Calculated properties

formula, symmetry, case, functional, remark, result, expt.
δ-WN, P-6m2, "neutral W monovacancy, 36-atom cell", RPBE, -, density of states within about 0.4 eV of the Fermi energy 0.418 states/eV per atom, -
Hf3ZrAl4N8, P-3m1, -, PET-OMat-S (machine-learned potential), -, formation enthalpy -1.21 eV per atom, -
Ta3CrTe4Se4, -, 2D sheet, DFT-LDA, not the ground state, ⟨d_NN⟩ 2.559 Å; thickness between the outermost atoms 3.957 Å; a 3.415 Å; b lattice parameter 12.02 Å; avg. distance from Se to its 3 NNs 2.527 Å; avg. distance from Te to its 3 NNs 2.745 Å, -
LiHg3, P63/mmc, under +1.2% of biaxial strain in the (0001) plane, AM05, -, density of states within about 0.4 eV of the Fermi energy 0.263 states/eV per atom, -
CdHgTe2(11-20) slab, P3m1, 11.5 Å film, GGA-PBE, -, theoretical band-gap energy 0.98 eV, -
rock-salt ZnO, Fm-3m, "(001) surface, 10.7 Å film", HSE06@PBE, -, ionization energy 6.50 eV, ZnO (P63mc): ionisation energy 8 eV (approximate)
SiGe, Pmma, "(100) surface, 9.8 Å film, hydrogen-capped", HSEsol, -, electron affinity χ 3.29 eV, -
YNbSe4, P2/m, "W incorporated on the Nb sublattice, 1 in 4", rev-vdW-DF2, -, a 5.993 Å; b lattice parameter 3.702 Å; unit-cell edge length c 6.700 Å; average of the 6 shortest interatomic distances from the doping site 2.574 Å; per-atom volume change ΔV/V_0 -0.927 %, -
RuB2, Pmmn, "neutral Ru monovacancy, 24-atom cell", r²SCAN, -, average outward movement of the atoms coordinating the defect site -0.076 Å; largest displacement of a host atom 0.121 Å, -
WSSe, R3m, "2D sheet, 3 layers", HSE06@PBE, doubtful, ionization energy 3.96 eV, -
ZrGeO4, -, "(001) film, about 10 Å thick, with S for the outermost O", GGA-PBEsol, -, ionization energy 6.02 eV, -
YScInGaN4, P2/m, -, SevenNet-l3i5 (machine-learned potential), doubtful: the cell and its end members may not have kept one structure, YScIn2N4–YScGa2N4 mixing energy (P2/m endmembers as reference) 40.43 meV per atom, -
GaInN2, C2/m, -, PET-OMAD-S+D3(BJ) (machine-learned potential), -, cell volume per atom 10.8 Å³/atom, -
NbSe4, P4/mcc, -, PW91, -, density of states within about 0.4 eV of the Fermi energy 0.275 states/eV per atom, -
NaMnAs, P4/nmm, "neutral Na vacancy, 24-atom cell", GGA-PBEsol, doubtful, net spin magnetization integrated over the cell 0.000 Bohr magnetons; highest spin moment of any atom 3.183 Bohr magnetons, -
TiVO4(100) slab, Pmn21, 3.7 Å film, GGA-PBEsol, -, specific surface energy 0.37 J/m^2, -
Si2CGe, R3m, "neutral native Ge interstitial, 28-atom cell, from the pure elements", GGA-PBEsol, doubtful, ΔE_f 0.23 eV, -
GeSc2SeTe3(100) slab, Imm2, 5.8 Å film, GGA-PBE, -, ionization energy 4.93 eV, -
Pb2SSe, R-3m, "(11-20) surface, 6.5 Å film", GGA-PBE, -, specific surface energy 0.52 J/m^2, -
Ge5SiC2, R3m, -, GFN1-xTB (tight binding), -, density of states within about 0.4 eV of the Fermi energy 0.099 states/eV per atom, -
L10 MnGa, P4/mmm, "(110) surface, 11.5 Å film", GGA-PBEsol, -, magnetic moment per atom 1.43 μB/atom, -
Ge2SiC(11-20) slab, P3m1, 7.0 Å film, GGA-PBEsol, -, ionization energy 4.57 eV, -
YBiTe3, R3m, "2D sheet, 1 layer", HSE06@PBE, doubtful, electron affinity χ 4.52 eV, -
MgCu2-type ZrZn2, -, "neutral Zn-on-Zr antisite, 24-atom cell, Zn-rich", GGA-PBE, doubtful: it includes the strain energy of another functional's geometry, ΔE_f -0.40 eV, -
CoPd(11-20) slab, R-3m, 5.3 Å film, MEAM (force field), -, specific surface energy 2.03 J/m^2, -
LuLaTe6, Amm2, "2D sheet, 1 layer", PBE+D3(BJ), doubtful, cleavage energy 0.45 J/m^2, -
ScVSi2S2, P4mm, "neutral S vacancy (next to 4 Sc and 1 V), 24-atom cell", GGA-PBE, -, average outward movement of the atoms coordinating the defect site 0.053 Å; largest displacement of a host atom 0.123 Å, -
Cd4HfSnO8, P2/m, -, GGA-PBE, -, avg. distance from Sn to its 6 NNs 2.117 Å; avg. distance from Hf to its 6 NNs 2.110 Å, -
SrCaSi, Pnma, "neutral Si vacancy, 24-atom cell", GGA-PBEsol, -, average outward movement of the atoms coordinating the defect site 0.057 Å; largest displacement of a host atom 0.165 Å, -
L21 Ni2MnSn(110) slab, -, 8.6 Å film, GGA-PBE, -, work function Φ 4.39 eV, -
SrCaSn2O6, I-42m, -, vdW-DF-cx, -, cell volume per atom 13.2 Å³/atom, -
CoNiSi2(100) slab, Pmn21, 9.4 Å film, DFT-LDA, -, work function Φ 4.76 eV, -